Computed values

W₅SrSi₃ in P4/nmm, no. 129 | r²SCAN | density: 11.87 g cm⁻³ | formation energy with respect to competing phases: 161 meV/atom | cohesion energy: 6.25 eV per atom | DOS(EF): 0.49 per eV per atom
Sc₂GeS₅ in Pmm2, no. 25 | r²SCAN+rVV10 | density: 3.14 g cm⁻³ | formation energy with respect to competing phases: 28 meV/atom | cohesion energy: 4.99 eV per atom
V9In2Bi in P-3c1 | r²SCAN | density: 7.61 g cm⁻³ | formation energy with respect to competing phases: 63 meV/atom | cohesion energy: 4.07 eV per atom | DOS(EF): 0.59 per eV per atom
TcTe2O6 in P-421m | r²SCAN | density: 5.57 g cm⁻³ | formation energy with respect to competing phases: 45 meV/atom | cohesion energy: 4.31 eV per atom
BiAlB₂O₆ in C2, no. 5 | r²SCAN | density: 4.35 g cm⁻³ | formation energy with respect to competing phases: 26 meV/atom | cohesion energy: 5.99 eV per atom
MnP₂O₇ in Pa-3, no. 205 | r²SCAN+U | density: 3.11 g cm⁻³ | formation energy with respect to competing phases: 70 meV/atom
TiVO₇N in Pmmn, no. 59 | r²SCAN+rVV10 | density: 2.68 g cm⁻³ | formation energy with respect to competing phases: 9 meV/atom | cohesion energy: 5.43 eV per atom
VCuLiO₄ in Imma, no. 74 | r²SCAN+U | density: 4.34 g cm⁻³ | formation energy with respect to competing phases: 5 meV/atom